Computed values

crystal & space group & system & functional & result \\
\hline
MnOsIr$_3$ & Cm & double counting: fixed, kelvin: 600 & PBEsol+DMFT at 600 K with a fixed double counting & magnetic ions' share of the states at the poorer edge of the gap by DMFT, taken as 0 if there is no gap or a wide band sets it 0.0 % \\
MnHfO$_3$ & R-3 & double counting: following, kelvin: 600 & PBEsol+DMFT at 600 K & magnetic ions' share of the states at the poorer edge of the gap by DMFT, taken as 0 if there is no gap or a wide band sets it 10 %; mean lasting moment of the Mn atoms by DMFT 4.9 μB \\